Interstitial Zr in zinc-blende InP (F-43m) (in the lowest form on its migration path) was studied in GGA-PBEsol (remark: the same calculation in r2SCAN missed its lab check), where its isotropic principal value of the elastic dipole (positive if it expands the crystal) (charge +4, Fermi level at the valence band top) equals 15.5 eV.